First-principles data

RPBE predicts that diffusion of the Au_Ir-V_Ir complex in fcc iridium (Fm-3m, No. 225) (path: the lowest for long-range travel) has an E_mig of 2.58 eV. LAK on r²SCAN geometries predicts that an O atom (bonded to 1 In, 1 Ga and 2 Zn; 3.23 Å from the defect) at interstitial H (charge +1; as a hydroxyl; nearest metals Ga at 2.4 Å, Ga at 2.6 Å, In at 2.7 Å, In at 2.8 Å and In at 2.8 Å) in amorphous-phase InGaZnO4 (remark: such values missed their lab check; a learned potential made the glass) has a C_Q(¹⁷O) of 3.85 MHz. LAK + Landauer transport predicts that H at the (11-21)[1-100] symmetric tilt grain boundary in hcp Ru (interstitial, 4.77 solute atoms per nm²) (remark: the same calculation in r2SCAN missed its lab check on pure metals' clean boundaries; the solute hardly binds there; the solute's site lies off the boundary plane) has a solute-induced increase in specific grain boundary resistance of 0.049 fΩ m², a specific resistance (resistance × area) of 0.447 fΩ m², an electron reflection coefficient R (mean) of 41.3 % and an area-normalised Landauer conductance, G/A of 0.9235 ×10¹⁵ S/m². PBEsol ΔSCF on r²SCAN+rVV10 geometries gives a Hf atom (in Cl3Hf; bonded to 3 Cl, and to O of the surface) of reacted HfCl4 (split into Cl3Hf (on O) and Cl (on Si)) on dried amorphous SiO2, with strained, exposed Si and 1.4 free OH per nm² (coverage 0.69 per nm²) (remark: not checked against measurements; one small patch, and a learned potential made the glass; the surface is metastable, as it has a lower form; other products may be lower; less sure for a transition metal in a compound) a Hf 4f7/2 XPS peak shift in binding energy, referenced to Hf with 4 bonded Cl neighbours in HfCl4 vapour of -0.90 eV.